Simulation summary

formula  space group  method  result
ScMg₃  P6₃/mmc  r2SCAN  reflectivity at 450 nm 52 %; reflectivity at 550 nm 59 %; reflectivity at 633 nm 66 %; reflectivity at 650 nm 66 %
Cs₆PbI₈  R3̄  r2SCAN+rVV10  occupied I 5p band center relative to the valence band maximum -0.68 eV